Calculated properties

According to DFT-r2SCAN, the point defect Hᵢ⁰ in LaCoNi [P6̄m2, no. 187] (supercell of 24 atoms) has a density of states within about 0.4 eV of the Fermi level of 1.002 states/eV per atom.

At the DFT-r2SCAN level, the point defect O_{F} (next to 1 Co) in BiCo₂F₉ [P321, no. 150] (1/27 substitution) (remark: not the ground state; doubtful: the cells may differ in a second way, such as a distortion that only some of them made, so their differences needn't come from the stated change) shows a density of states within about 0.4 eV of the Fermi level of 0.068 states/eV per atom and a spin polarisation near the Fermi level of -75.98 %.

At the DFT-HSE06 level, the point defect Ti_{V} in VWSn [I4/mmm, no. 139] (1/10 substitution) shows a density of states within about 0.4 eV of the Fermi level of 0.545 states/eV per atom.

According to r2SCAN+rVV10, VNi5 [Cmmm] has a density of states within about 0.4 eV of the Fermi level of 1.083 states/eV per atom.

According to DFT-PBEsol, Ga substituting for Al (next to 8 Al and 4 W) in W2RuAl5 [P4/mmm] (1 in 20) has a density of states within about 0.4 eV of the Fermi level of 0.591 states/eV per atom.

According to DFT-r2SCAN, Hf substituting for Sc in Sc2ZrCo3 [P4/mmm] (1 in 8) has a density of states within about 0.4 eV of the Fermi level of 0.408 states/eV per atom, a spin polarisation near the Fermi level of 41.38 %, a net spin moment of the cell of 6.34 μB and a largest spin moment on one atom of 1.288 μB.

At the DFT-PBEsol level, the point defect Pb_{Ga} in Ti₂ZnGa [P4/mmm, no. 123] (1/8 substitution) shows a density of states within about 0.4 eV of the Fermi level of 0.862 states/eV per atom.

At the DFT-HSE06 level, NbVB [I4/mmm, no. 139] shows a density of states within about 0.4 eV of the Fermi level of 0.354 states/eV per atom.

At the r2SCAN+rVV10 level, B2 RuAl [Pm3̄m, no. 221] shows a density of states within about 0.4 eV of the Fermi level of 0.735 states/eV per atom.

At the DFT-r2SCAN level, CoSn₈ [P31m, no. 157] shows a density of states within about 0.4 eV of the Fermi level of 0.566 states/eV per atom.

At the MS2 level, Cr3Si-type V₃As shows a density of states within about 0.4 eV of the Fermi level of 0.690 states/eV per atom.

According to DFT-r2SCAN, ordered AlTe₀.₂₅S₀.₇₅ [Pm3̄m, no. 221] has a density of states within about 0.4 eV of the Fermi level of 0.323 states/eV per atom.

According to DFT-PBEsol, the point defect Zr_{Ti} in TiTaN [P3m1, no. 156] (doped with 11.1% zirconium) has a density of states within about 0.4 eV of the Fermi level of 0.337 states/eV per atom.

According to r2SCAN+rVV10, Ta₄GeS₇ [R3m, no. 160] (dopants on mutually distant sites) has a density of states within about 0.4 eV of the Fermi level of 0.479 states/eV per atom and an interaction energy of the pair (negative for attraction) of -0.731 eV.

At the HSE03 level, a vanadium-for-Zr substitution (12-fold site) in Zr₅Te₄ [I4/m, no. 87] (1/15 substitution) shows a density of states within about 0.4 eV of the Fermi level of 0.515 states/eV per atom.

According to DFT-r2SCAN, cubic BaNbO₃ has a density of states within about 0.4 eV of the Fermi level of 0.255 states/eV per atom.

According to DFT-PBEsol, the point defect P_{As} in lautite (CuAsS) (1/16 substitution) has a density of states within about 0.4 eV of the Fermi level of 0.107 states/eV per atom.

According to DFT-r2SCAN, the point defect C_{N} (site 2 of 4) in Hf₅Zr₂N₇ [I4/mmm, no. 139] (doped with 7.14% carbon) has a density of states within about 0.4 eV of the Fermi level of 0.286 states/eV per atom.

At the r2SCAN+SOC level, the point defect V_{Pd}⁰ (next to 2 Ag, 8 Pd and 2 Pt) in PtPd₆Ag [P4/mmm, no. 123] (supercell of 32 atoms) shows a density of states within about 0.4 eV of the Fermi level of 1.357 states/eV per atom.

At the DFT-r2SCAN level, the point defect Ni_{Ag} (next to 7 Ag, 2 Au and 2 Ga) in Au₃Ag₇Ga [P3, no. 143] (1/21 substitution) shows a density of states within about 0.4 eV of the Fermi level of 0.287 states/eV per atom.

According to DFT-HSE06, CsCl-type IrAl has a density of states within about 0.4 eV of the Fermi level of 0.184 states/eV per atom.

According to HSE12s, ordered Ta₀.₅Nb₀.₅W [Fm3̄m, no. 225] has a density of states within about 0.4 eV of the Fermi level of 0.694 states/eV per atom.

According to mBEEF, PtPd8Zn2 [C2/m] has a density of states within about 0.4 eV of the Fermi level of 0.910 states/eV per atom.

At the r2SCAN+D3(BJ)+SOC level, the point defect Si_{Ga} (site 2 of 5) in InGa₅N₅As [Cm, no. 8] (1/15 substitution) shows a density of states within about 0.4 eV of the Fermi level of 0.066 states/eV per atom.

At the DFT-HSE06 level, a neutral Ni interstitial in SrMoNiP2 [I-4m2] (25-atom cell) shows a density of states within about 0.4 eV of the Fermi level of 0.358 states/eV per atom.

At the DFT-r2SCAN level, Y₈Pt₃PSe₄ [R3̄m, no. 166] shows a density of states within about 0.4 eV of the Fermi level of 0.607 states/eV per atom.

According to DFT-r2SCAN, the point defect Zn_{Al} in YAlC [Cmcm, no. 63] (1/12 substitution) has a density of states within about 0.4 eV of the Fermi level of 0.127 states/eV per atom.

At the DFT-PBEsol level, the point defect V_{O}⁰ (site 8 of 8) in LiLa₃Ti₄O₁₂ [Cm, no. 8] (supercell of 40 atoms) shows a density of states within about 0.4 eV of the Fermi level of 0.378 states/eV per atom.

At the DFT-r2SCAN level, CaY₂Cu₂Al₇ [R3̄m, no. 166] shows a density of states within about 0.4 eV of the Fermi level of 0.364 states/eV per atom.

At the DFT-r2SCAN level, CaPd₄Au₈ [C2/m, no. 12] shows a density of states within about 0.4 eV of the Fermi level of 0.366 states/eV per atom.

According to DFT-r2SCAN, the point defect Nb_{Mo} (site 2 of 4) in ordered W₀.₃₇₅Mo₀.₆₂₅ [P4mm, no. 99] (1/20 substitution) has a density of states within about 0.4 eV of the Fermi level of 0.515 states/eV per atom.

At the DFT-r2SCAN level, Zr₂Ir₂Cu₂AlGa [P4̄m2, no. 115] shows a density of states within about 0.4 eV of the Fermi level of 0.586 states/eV per atom and an energy of mixing from ZrIrCuAl and ZrIrCuGa in the F-43m structure of -1.281 meV/atom.